DFT results

| Compound | Method | Remark | Thermochemical threshold at 0 K [eV] |
|---|---|---|---|
| gas-phase DEA reaction RhF2(OH) + e⁻ → RhF(OH)⁻ + F | CCSD(T)//ωB97X-D3(BJ) | not checked against measurements | 0.65 |
| gas-phase ion-pair formation e⁻ + SnMeCl → SnCl⁺ + CH3⁻ + e⁻ | PBE0-D3(BJ)//ωB97X-D3(BJ) | not checked against measurements | 9.58 |